Calculated properties

Ti(CH$_3$)Cl* → Ti(CH$_3$)* + Cl* on Al$_3$Ti(110), Al-terminated, 5.7 Al(CH$_3$) nm⁻² precoverage (1.4 nm² cell) was studied in harmonic transition-state theory on r²SCAN+rVV10//rev-vdW-DF2 (remark: the same calculation in rev-vdW-DF2 missed its lab check on clean surfaces' barriers; an adsorbed state may be short-lived; the layer has a lower arrangement that the search missed; the barrier may be too high, as the path starts above the reactants' lowest state; the layer rearranges into a higher form than its reference, and a lower one may exist; the search may have missed a lower arrangement of the layer), where its log10 of the backward rate constant in s⁻¹ (300 °C, per site at unit coverages) equals 6.8.
Within r²SCAN ΔSCF on r²SCAN+rVV10 geometries, a Mo atom (in ClMoO2; bonded to 2 O and Cl, and to O and W of the surface) of the adsorbed product of the step MoO2Cl2 → MoO2Cl* + Cl* on W(110), with half a layer of O in threefold hollows (2×1) (coverage 0.88 per nm²) (remark: not checked against measurements; the product may have lower forms; less sure for a transition metal in a compound) is found to have a core-level Mo 3d5/2 binding-energy shift (relative to Mo bonded to 2 O and 2 Cl in gaseous MoO2Cl2, after adding the adsorbate-free surface's work function) of -5.05 eV, an initial-state part of the Mo 3d5/2 shift (relative to Mo bonded to 2 O and 2 Cl in gaseous MoO2Cl2, after adding the adsorbate-free surface's work function) of -1.00 eV and a final-state (screening) part of the Mo 3d5/2 shift (relative to Mo bonded to 2 O and 2 Cl in gaseous MoO2Cl2, after adding the adsorbate-free surface's work function) of -4.05 eV.
Within HSE06, the Se–vacancy complex (SeAs–VAs) in CuAu-type InGaAs$_2$ (an ordered alloy, in the lowest form on its migration path) (remark: the pair may not be bound; a rival form or path lies close; not checked against measurements) is found to have a lowest principal value of the elastic dipole (positive if it expands the crystal) (charge +2, Fermi level at the valence band top) of -6.8 eV, a middle principal value of the elastic dipole (positive if it expands the crystal) (charge +2, Fermi level at the valence band top) of -2.6 eV and a highest principal value of the elastic dipole (positive if it expands the crystal) (charge +2, Fermi level at the valence band top) of 6.3 eV.
Within rev-vdW-DF2, substitutional Rh at the Pt site 1.0 Å below the Si-terminated PtSi(011) surface (axes b < a < c) (remark: this method missed its lab check on pure metals) is found to have a substitution energy (Rh taken from solid Rh, Pt returned to solid Pt) of -0.26 eV and a segregation energy (from the like site 4.0 Å deep, negative if this site is favored) of 0.27 eV.
cation–anion codoped Pca2₁ HfO$_2$ (Gd on 12.5% of cation sites, F on 6.25% of anion sites) (stress-free, one quasi-random Hf28Gd4O60F4 cell, single domain, axis 1 the long one and 3 along the polarization as counted from fluorite) was studied in PBEsol (remark: not checked against measurements), where its elastic constant C11 equals 367 GPa, its elastic constant C22 equals 368 GPa, its elastic constant C33 equals 364 GPa, its elastic constant C23 equals 131 GPa, its elastic constant C13 equals 121 GPa and its elastic constant C12 equals 147 GPa.
Within r²SCAN+rVV10//rev-vdW-DF2, *SiF$_2$I → *SiFI + *F on Mo$_5$Si$_3$(110) (Si-terminated) (remark: not checked against measurements) is found to have a reaction energy (each species adsorbed separately) of 0.06 eV.
a single C atom inserted into amorphous W$_4$N (mean over cells) was studied in r²SCAN on a learned potential's geometries (remark: a learned potential made the glass; too high, as those sites weren't relaxed in DFT), where its median energy of its other sites above the most stable equals 2.46 eV.
Within r2SCAN, the Hf–O complex (Hf$_\text{Ga}$–O$_\text{i}$) in beta-gallium oxide (charge +1, at a 6-fold site of Ga and a 3-fold site of O, C1 symmetry, atom: the defect's O, with 1 O, 1 Ga and 1 Hf as neighbours) is found to have a single-atom (Einstein) wavenumber (stiffest axis, with all other atoms held) of 563 cm-1, a single-atom (Einstein) wavenumber (middle axis, with all other atoms held) of 471 cm-1 and a single-atom (Einstein) wavenumber (softest axis, with all other atoms held) of 315 cm-1.